DFT results

An O atom (bonded to 2 Ga and 2 Zn at 1.94 to 2.08 Å) in amorphous InGaZnO₄ quenched at 270 K/ps (quenched, defect-free, sample ID 7) was studied in HSE06 on r2SCAN geometries (remark: such values missed their lab check; a learned potential made the glass), where its ¹⁷O quadrupolar coupling constant C_Q equals 2.85 MHz.